Computed values

PBE run on GeSi4C (Cm) (remark: doubtful: it includes the strain energy of another functional's geometry) finished: energy of formation = 0.2 eV per atom
GLLB-SC run on NaNbO3 (Amm2) (remark: doubtful) finished: hole mass (harmonic mean over directions) = 1.920 m_e
PBE run on Ni6InSn (P4/mmm) finished: density = 9.340 g/cm³, mean distance to the nearest neighbour = 2.632 Å, lattice constant a = 3.735 Å, lattice constant c = 7.465 Å, mean distance from the Ni site to its 12 nearest neighbours = 2.640 Å
r2SCAN run on Sn2SbBr (P-6m2), on the lattice of Sn2SbCl (remark: doubtful: differences from other cells or methods may come from unequal k-meshes, smearings or other settings) finished: bulk modulus = 46 GPa